First-principles data

We ran PBEsol ΔSCF on r2SCAN+rVV10 geometries on 4H-SiC(000-1) with a full monolayer of hydrogen atop the surface carbon atoms and found that its interior Si 2p3/2 BE (depth ≈ 4 Å, vs. E_vac, one-point calibration to experiment) is 103.44 eV and its interior C 1s BE (depth ≈ 4 Å, vs. E_vac, one-point calibration to experiment) is 286.14 eV.
We ran optB88-vdW//rev-vdW-DF2 on the surface reaction RhCl(CO)_ads → RhCl_ads + CO_ads on Rh(111) with an O precoverage of 7.9 × 10¹⁴ atoms/cm² (1.01 nm² cell) (remark: this method puts whole depositions too far uphill; the layer rearranges into a higher form than its reference, and a lower one may exist; the search may have missed a lower arrangement of the layer) and found that its reaction energy for separately adsorbed reactants and products is 0.23 eV.
When MeCHO adsorbed on amorphous HfO2 with 6.7 OH per nm² (coverage 0.84 per nm², intact) is calculated with r2SCAN+rVV10 (remark: one small patch, and a learned potential made the glass; a bond of the surface opens), the shortest interfacial O-Hf bond, adsorbate O to substrate Hf is 2.14 Å, the shortest interfacial C-O bond, adsorbate C to substrate O is 1.45 Å, the largest Δr(C–O) upon adsorption is 0.186 Å, the largest Δr(C–H) upon adsorption is -0.017 Å and the largest change in C-C bond length on adsorption is 0.009 Å.
We ran r2SCAN+rVV10 on the reaction HfCp(NMe2)3 → C11H22HfN3* + H* (by C-H scission; HfCp(NMe2)3 = (cyclopentadienyl)tris(dimethylamido)hafnium) at a full inhibitor layer of pivalic acid (bound by tBuCOOH → C5H9O2* + ½ H2; 3.4 per nm²), less one molecule per cell, on clean Cu(111) (1.48 nm² cell) (remark: an unconfirmed saddle; the inhibitors move aside, over an unknown barrier) and found that its interatomic distance between the reacting carbon and hydrogen atoms at the transition state is 1.71 Å, its interatomic distance between the reacting hydrogen and copper atoms at the transition state is 1.55 Å and its interatomic distance between the reacting carbon and copper atoms at the transition state is 1.99 Å.
When a vacancy of Si next to a vacancy of Si in diamond cubic Si [Fd-3m] (charge -1, spin 1/2, about Cs symmetry, nucleus: Si with 4 Si at 2.36 to 2.40 Å, 4.32 Å from the atom with the most spin, mean of 2 alike) is calculated with HSE (remark: the ground state is unsure; may not be the lowest state of this charge; may be spin-contaminated; not the lowest state that a search found; the isotropic part lacks core polarization), the eigenvalue of A(²⁹Si) closest to zero is -26.6 MHz, the ²⁹Si principal hyperfine coupling constant (intermediate in magnitude) is -27.6 MHz and the ²⁹Si HF tensor principal value Aii (largest in magnitude) is -40.0 MHz.
We ran HSE06 on r2SCAN geometries on an H atom (neighbours In at 1.85 Å (which has 4 O), In at 2.12 Å (5 O); nearest O at 2.62 and 2.64 Å) at interstitial H (charge -1; as H on metal; nearest metals In at 1.9 Å, In at 2.1 Å, Ga at 3.1 Å, Zn at 3.3 Å and Zn at 3.5 Å) in a-InGaZnO4 at a low density of 5.24 g/cm³ (remark: such values missed their lab check, which had only other elements; a learned potential made the glass; usually not the lowest form at this charge) and found that its ²H quadrupole coupling constant C_Q is 0.058 MHz and its EFG asymmetry parameter η is 0.07.
We ran HSE on a Si vacancy near the interface of SiO2 on the polar faces of 4H-SiC (model 4) (3.8 Å into the 4H-SiC from interface 2, the C face, (000-1), of 4H-SiC against SiO2, at a site bonded to 4 C) (remark: one site in one model; the defect moves or rebonds away from this site; this method missed its lab check; includes rebonding) and found that its Franck–Condon level for 0 → -1 above the valence band top of 4H-SiC is 2.96 eV, its Franck-Condon relaxation energy in charge state -1 after the vertical transition from 0 is 0.89 eV, its Franck–Condon level for -1 → 0 above the valence band top of 4H-SiC is 1.03 eV, its Franck-Condon relaxation energy in charge state 0 after the vertical transition from -1 is 1.04 eV and its total mass-weighted displacement, 0/-1 is 9.6 amu^½ Å.
When the surface reaction ZnI(ads) → Zn(ads) + I(ads) on Mo(110) is calculated with optB88-vdW//rev-vdW-DF2 (remark: this method puts whole depositions too far uphill; a bond is so stretched that an adsorbate may be little more than its pieces), the reaction energy for separately adsorbed reactants and products is -0.25 eV.
When Nb incorporated on the Si sublattice in cobalt silicide CoSi2 [Fm-3m, #225] is calculated with GGA-PBEsol (remark: not checked against measurements), the formation energy above that of the most favorable Nb site, at the Co-rich extreme where the formation energy of a native defect falls to zero is 0.19 eV, the formation energy above that of the most favorable Nb site, at the Si-rich extreme where the formation energy of a native defect falls to zero is 0.61 eV and the defect formation energy relative to the lowest-energy Nb site, with chemical potentials halfway between their extremes is 0.40 eV.
When a Hf atom (in C10H18HfNO; bonded to O, N and 5 C, and to O of the surface) of the adsorbed product of the step O-Hf(C5H5)(NMe2)2* + iPrOH → O-Hf(C5H5)(NMe2)(OiPr)* + HNMe2 (earlier: HfCp(NMe2)3 binds at O-H and loses NMe2 as HNMe2) on α-cristobalite SiO2(101) surface with 4.9 single silanol groups per nm² (coverage 0.61 per nm²) is calculated with HSE06 ΔSCF on r2SCAN+rVV10 geometries (remark: not checked against measurements; the product may have lower forms; less sure for a transition metal in a compound), the Hf 4f7/2 XPS chemical shift relative to hafnium bonded to 3 N and 5 C in gaseous cyclopentadienyl tris(dimethylamino)hafnium is 1.05 eV.
We ran B2GP-PLYP-D3(BJ)//ωB97X-D3(BJ) on Cl atom loss from gaseous GeCl(OH)2 to form Ge(OH)2 (remark: not checked against measurements) and found that its BDE(0 K) is 1.81 eV.
We ran RPBE//rev-vdW-DF2 on the surface reaction cyclo[CH2CH2CH2CH2CHCH](ads) → cyclo[CH2CH2CH2CHCHCH](ads) + H(ads) on W(110) (remark: not checked against measurements) and found that its reaction energy for separately adsorbed reactants and products is -0.29 eV.
We ran B3LYP-D4/C-PCM on the first transition state (TS1) along the pathway by which HBr breaks the Ta–O bond of TaO(OH)2-OTaO(OH)2 (a cluster representing Ta2O5) in water (3 further explicit waters, etchant at 1 mol/L, its parts already together, a path on which the metal first binds the new group; at this point: Ta-Br forms) and found that its interatomic distance r(Ta-O) for the bond to the departing group is 2.077 Å, its imag. freq. (abs. value) is 45 cm^-1, its length of the partially formed Ta-Br bond is 3.710 Å and its angle between the forming bond and the leaving-group bond is 59 °.
When the O⁻ + IrI dissociation channel of isolated IrOI⁻ is calculated with ωB97M-V//ωB97X-D3(BJ) (remark: not checked against measurements; unsure, as CCSD(T) disagrees; a ground state's spin is unsure), the dissociation energy at 0 K is 5.91 eV.
When wurtzite AlN doped with Hf (6.25% of cation sites), charge-compensated by cation vacancies (2.08% of cation sites) (stress-free, one quasi-random Al44Hf3N48 cell) is calculated with r2SCAN+rVV10 (remark: not checked against measurements), the cell length a is 3.138 Å and the c-axis lattice parameter is 4.995 Å.
We ran rev-vdW-DF2 on the surface reaction cyclo[C(C(C)(CH3))CCC(CH)CHCH](a) → cyclo[C(C(C)(CH3))CCC(C)CHCH](a) + H(a) on the Ru(0001) facet (remark: this method missed its lab check) and found that its forward activation barrier from the adsorbed reactant is 0.55 eV.
We ran r2SCAN with HSE06 band edges on Ga incorporated on the Hf sublattice in ordered Hf0.5Zr0.5O2 [P21, #4] (an ordered alloy, in the growth that favours it most, with chemical potentials relative to the elements of -3.57 eV for Ga and -9.21 eV for Hf) (remark: not checked against measurements) and found that its energy of formation for net charge +1 with the electron chemical potential at the VBM is 1.34 eV, its energy of formation for net charge 0 with the electron chemical potential at the VBM is 2.48 eV, its energy of formation for net charge -1 with the electron chemical potential at the VBM is 3.41 eV and its defect formation energy with EF halfway between the VBM and CBM is 0.56 eV.
When a Zn atom (bonded to 4 O; 3.38 Å from the defect) at an O vacancy holding one H (charge +1; as H on metal; the missing O was bonded to 1 In, 1 Ga and 1 Zn; nearest metals Zn at 1.7 Å, Ga at 2.0 Å, In at 2.6 Å, Ga at 3.1 Å and Ga at 3.2 Å) in amorphous In-Ga-Zn oxide (In:Ga:Zn = 1:3:2) is calculated with HSE06 on r2SCAN geometries (remark: such values missed their lab check; a learned potential made the glass), the ⁶⁷Zn quadrupolar coupling constant C_Q is 12.6 MHz.
We ran harmonic transition-state theory on rev-vdW-DF2 on the reaction CH2C(CH)CCH* → CH2C(C)CCH* + H* on Ru/Si-terminated CsCl-type RuSi(110) (remark: this method missed its lab check on barriers; the surface itself rearranges) and found that its log₁₀ of the forward rate constant kf (s⁻¹) at 200 °C is 3.6, its log₁₀ of the forward rate constant kf (s⁻¹) at 300 °C is 5.4, its log₁₀ of the forward rate constant kf (s⁻¹) at 400 °C is 6.6 and its log10 of the backward rate constant in site⁻¹ s⁻¹ at 300 °C and unit coverages is 9.4.
We ran B2GP-PLYP-D3(BJ)//ωB97X-D3(BJ) on the gas-phase dissociation GaMe(AsH3) → Ga(AsH3) + CH3 (remark: not checked against measurements) and found that its BDE(0 K) is 2.56 eV.
When Sr-doped m-HfO2 (P21/c), 3.12 cat% Sr, with 1.56% compensating O vacancies (clamped to the polar phase's (111) plane at +1% biaxial strain, in its own lowest orientation, one quasi-random Hf31SrO63 cell) is calculated with GGA-PBEsol (remark: not checked against measurements), the calculated band gap (counting any defect levels) is 3.67 eV.
When lanthanum-doped tetragonal Hf0.5Zr0.5O2 (space group P42/nmc) with La on 12.5% of its cation sites and compensating vacancies on 3.12% of its O sites (clamped to the polar phase's (111) plane at 0% biaxial strain, in its own lowest orientation, one quasi-random Hf14Zr14La4O62 cell) is calculated with LDA (remark: the same calculation in r2SCAN+rVV10 missed its lab check; the tetragonal cell is distorted, and is tetragonal only on average), the ⟨ε^S⟩, static relative permittivity is 29.7, the static relative permittivity perpendicular to the film plane, strain held fixed, 4-fold axis inclined about 55° to the normal is 30.1, the lowest principal low-frequency permittivity at constant strain, electronic plus ionic is 26.4, the intermediate principal component of the static permittivity tensor (clamped) is 29.1 and the maximum principal static dielectric constant, strain-clamped is 33.5.
When tetrakis(dimethylamido)hafnium adsorbed on a full inhibitor layer of HCOOH (bound by HCOOH + NH2* → CHO2* + NH3; 4.3 per nm²), less one molecule per cell, on amorphous Si3N4 film surface with NH2 and NH site densities of 4.3 and 4.3 nm⁻², respectively (1.16 nm² cell, gas at 10 Pa) is calculated with transition-state theory on rev-vdW-DF2//r2SCAN+rVV10 (remark: not checked against measurements; one patch of a glass that a learned potential made; the slab has a lower form; with estimated vibrations), the lg θeq for molecular adsorption at 250 °C, with no reactions considered is -10.0.
When H at an interstitial site in amorphous In-Zn oxide (In:Zn = 1:2 at. ratio) (156-atom sample no. 5) is calculated with HSE (remark: a learned potential made the glass; not checked against measurements; the RPA puts such levels lower in energy; the trap may ionise in a larger cell), the (+1/-1) charge transition level below the conduction band minimum, between the most stable site of each charge state is -0.79 eV.
When an Ir adatom on Al(111) (including any reaction with the surface) is calculated with RPBE (remark: the same calculation in r2SCAN+rVV10 missed its lab check; it reacts with the surface, and a lower structure may well be missing), the atomic binding energy to the surface, referenced to the atom in vacuum (positive if bound) is 6.23 eV.
When Mn→Ir substitution (Mn in place of Ir) at the Σ3 (111)[1-10] symmetric tilt GB in CsCl-structure IrAl (most stable site, one solute atom per 0.62 nm²) is calculated with r²SCAN, the shortest Mn-Ir distance from the solute is 2.49 Å, the shortest Mn-Al distance from the solute is 2.55 Å, the q_Bader of the Mn solute is 0.25 e, the on-site moment of the Mn solute by Hirshfeld population analysis is 3.75 μB and the V_Vor(Mn solute) is 15.1 Å3.
When F-43m SiGe with [N_Ge] = 1.5×10²¹ cm⁻³ (6.25% of Ge sites) (ordered alloy, periodic array of neutral dopants, at the undoped r2SCAN lattice, site symmetry 3m, no spin-orbit coupling) is calculated with TASK on r2SCAN geometries (remark: not checked against measurements; another form is close in energy, and other methods may prefer it; the conduction band edge is ill-defined), the change in energy on doping of the lowest minority-spin level arising from the splitting of the conduction band edge is -0.221 eV, the spectral weight of the lowest minority-spin CBM-derived level is 49 %, the change in energy with doping of the next-to-lowest level split from the bottom of the conduction band, for minority spin is 0.198 eV and the CBM spectral weight in the second lowest of its split levels (minority spin) is 31 %.
We ran r²SCAN on an O atom (bonded to 1 Ga and 3 Zn; to 4 Zn without the defect; 3.63 Å from the defect) at an O vacancy holding one H (charge +1; as H on metal; the missing O was bonded to 1 Ga and 3 Zn; nearest metals Zn at 1.7 Å, Zn at 1.8 Å, Zn at 2.6 Å, Ga at 3.2 Å and Ga at 3.2 Å) in amorphous Ga-Zn oxide (Ga:Zn = 1:1) (remark: such values missed their lab check; a learned potential made the glass; includes a lasting rearrangement of the glass) and found that its C_Q(¹⁷O) is 1.16 MHz and its EFG asymmetry parameter η is 0.83.
We ran HSE06-D3(BJ)//r2SCAN+rVV10 on the reaction C2H5* → C2H5(g) (desorption of a radical) at a surface As atom on β2(2×4) reconstruction of otherwise bare GaAs(001) (a neighbouring As bears nothing, the dimer is a top one, 2.55 nm² cell) (remark: not checked against measurements) and found that its desorption energy is 1.47 eV.
We ran scalar-relativistic PBE0 on an isolated pair of neutral P and Br atoms (lowest electronic state found, head-on collision, by centre-of-mass energy) (remark: not checked against measurements) and found that its classical turning point at 1000 eV is 0.511 Å and its classical turning point at 3000 eV is 0.3356 Å.
We ran RPBE//rev-vdW-DF2 on the reaction Nb(cyclo[CCHCHCHCH])(Cp)* → Nb(Cp)* + cyclo[CCHCHCHCH]* on Si-terminated NbSi2(10-12) (remark: the barrier may be far too high, as the path may not begin at the reactant's lowest pose) and found that its forward activation barrier from the adsorbed reactant is 0.64 eV.
We ran HSE06 on r2SCAN geometries on a Ga atom (bonded to 4 O at 1.78 to 1.95 Å) in amorphous mixed oxide of indium, gallium and zinc in the atomic proportions 1:1:2 (defect-free, quenched sample 6) (remark: such values missed their lab check; a learned potential made the glass) and found that its nuclear quadrupole coupling constant C_Q of ⁷¹Ga is 25.4 MHz.